When strontium lanthanum scandium oxide (SrLa2Sc2O7) (I4/mmm) is calculated with r²SCAN, the E above hull is 42 meV/atom, the atomization energy per atom is 6.78 eV atom⁻¹ and the ρ is 5.52 g/cm³.